DFT results

rock salt Al0.67Sc0.33N with Lu on 2.08% of the cation sites, stress-free, one quasi-random Al31Sc16LuN48 cell
functional: r2SCAN+rVV10
remark: this method missed its lab check
E − E_wz: 102.5 meV per formula unit

Y-doped rocksalt Ga0.75Sc0.25N with 12.5% of the cation sites substituted, cell and ions relaxed to zero stress, single Ga30Sc12Y6N48 SQS cell
functional: DFT-LDA
remark: the same calculation in r2SCAN+rVV10 missed its lab check
E − E_wz: 316.5 meV per formula unit

layered hexagonal (held flat) AlN with Zn on 4.17% of the cation sites and V on 2.08% of the cation sites, stress-free, one quasi-random Al45Zn2VN48 cell
functional: r2SCAN+rVV10
remark: not checked against measurements
E − E_wz: 209.0 meV per formula unit

lithium and gallium co-doped ZnO, rocksalt phase, at 4.17% and 4.17% of the cation sites, respectively, cell and ions relaxed to zero stress, single Zn44Li2Ga2O48 SQS cell
functional: DFT-LDA
remark: the same calculation in r2SCAN+rVV10 missed its lab check
E − E_wz: 189.8 meV per formula unit

zinc-blende-type GaN alloyed with Mg and Ti at cation fractions of 4.17% and 4.17%, respectively, cell and ions relaxed to zero stress, single Ga44Mg2Ti2N48 SQS cell
functional: r2SCAN meta-GGA
remark: not checked against measurements
E − E_wz: 25.4 meV per formula unit

Ga-doped rocksalt AlN with 66.7% of the cation sites substituted, cell and ions relaxed to zero stress, single Ga32Al16N48 SQS cell
functional: HSE06 on r2SCAN+rVV10 geometries
remark: the same calculation in r2SCAN+rVV10 missed its lab check
E − E_wz: 770.9 meV per formula unit

Ga-doped rocksalt Al0.67Sc0.33N with 50% of the cation sites substituted, cell and ions relaxed to zero stress, single Ga24Sc16Al8N48 SQS cell
functional: HSE06 on r2SCAN+rVV10 geometries
remark: the same calculation in r2SCAN+rVV10 missed its lab check
E − E_wz: 347.9 meV per formula unit

zinc blende GaN with Sc on 20.8% of the cation sites, stress-free, one quasi-random Ga38Sc10N48 cell
functional: GGA-PBEsol
remark: not checked against measurements
E − E_wz: 38.3 meV per formula unit

B-doped rocksalt AlN with 16.7% of the cation sites substituted, cell and ions relaxed to zero stress, single Al40B8N48 SQS cell
functional: GGA-PBEsol
remark: the same calculation in r2SCAN+rVV10 missed its lab check
E − E_wz: 326.7 meV per formula unit

layered hexagonal GaN alloyed with Zn and Nb (8.33% and 4.17% of the cation sublattice, respectively), flat layers imposed, cell and ions relaxed to zero stress, single Ga42Zn4Nb2N48 SQS cell
functional: r2SCAN meta-GGA
remark: not checked against measurements
E − E_wz: 418.6 meV per formula unit

lanthanum-doped Al0.83Sc0.17N, hexagonal BN-like polymorph with planarity enforced, 2.08% cation-site doping, cell and ions relaxed to zero stress, single Al39Sc8LaN48 SQS cell
functional: GGA-PBEsol
remark: not checked against measurements
E − E_wz: 128.7 meV per formula unit

scandium-doped GaN, hexagonal BN-like polymorph with planarity enforced, 58.3% cation-site doping, cell and ions relaxed to zero stress, single Sc28Ga20N48 SQS cell
functional: DFT-LDA
remark: not checked against measurements
E − E_wz: 17.4 meV per formula unit

Sc-doped zinc-blende AlN (4.17% of cations replaced), cell and ions relaxed to zero stress, single Al46Sc2N48 SQS cell
functional: r2SCAN meta-GGA
remark: not checked against measurements
E − E_wz: 54.5 meV per formula unit

zinc blende Al0.83Sc0.17N with Gd on 12.5% of the cation sites, stress-free, one quasi-random Al34Sc8Gd6N48 cell
functional: HSE06 on r2SCAN+rVV10 geometries
remark: not checked against measurements
E − E_wz: 98.7 meV per formula unit

dysprosium-doped AlN, hexagonal BN-like polymorph with planarity enforced, 4.17% cation-site doping, cell and ions relaxed to zero stress, single Al46Dy2N48 SQS cell
functional: r2SCAN meta-GGA
remark: not checked against measurements
E − E_wz: 236.0 meV per formula unit

Sc-doped zinc-blende GaN (4.17% of cations replaced), cell and ions relaxed to zero stress, single Ga46Sc2N48 SQS cell
functional: r2SCAN+rVV10
remark: not checked against measurements
E − E_wz: 18.2 meV per formula unit